Computed values

At the r2SCAN meta-GGA level, interstitial fluorine at the (101) twin boundary in NiSi (MnP structure type) (most stable interstitial site that displaces no host atom, one solute atom per 1.01 nm²) (remark: not checked against measurements) shows an energy change on segregation from an interstitial site in bulk NiSi (negative if energetically favourable) of -1.92 eV.